Computed values

According to rev-vdW-DF2, the band of the O-H stretch of hydrogen-bonded OH bonded to Hf and Si (one mode per cell) at the reacting site before the step O-HfCl3* + O → O-HfOCl2* + Cl (earlier: HfCl4 binds at O-H and loses Cl as HCl) on α-cristobalite SiO<sub>2</sub>(101) slab bearing 4.9 single silanols (≡Si-OH) per square nanometer of surface (1.6 nm² per periodic cell) (remark: such values missed their lab check in r2SCAN+rVV10) has a harmonic wavenumber of 3392 cm-1.

At the RPBE level, B diffusion along the Σ11 (113)[1-10] symmetric tilt grain boundary in fcc Cu (remark: the same calculation in r2SCAN missed its lab check) shows an activation energy including any defect formation (along [1-10]) of 1.48 eV, an activation energy including any defect formation (along [33-2]) of 1.48 eV, an activation energy in the easiest direction minus the bulk's of 0.60 eV and an activation energy in the easiest direction minus the bulk's, plus the segregation energy of -0.36 eV.